Simulation summary

Within r2SCAN+D3(BJ), monoclinic Pd2 Pt1 S5 Te1 (space group Cm, No. 8) is found to have an average bond length from Pt to its 6 closest atoms of 2.393 Å and an average bond length from Pd to its 6 closest atoms of 2.496 Å.
monoclinic Li₂PtO₃ (lithium platinate) (space group C2/m, No. 12) was studied in r²SCAN, where its average bond length from Pt to its 6 closest atoms equals 2.030 Å.
monoclinic Ca2 O6 Pt1 Ru1 (space group C2/m, No. 12) was studied in r²SCAN, where its average bond length from Pt to its 6 closest atoms equals 2.039 Å and its average bond length from Ru to its 6 closest atoms equals 2.019 Å.
monoclinic Ag2 Au1 La2 Pd4 Pt3 (space group Pm, No. 6) was studied in r²SCAN, where its average bond length from Pt to its 6 closest atoms equals 2.703 Å and its average bond length from Au to its 6 closest atoms equals 2.718 Å.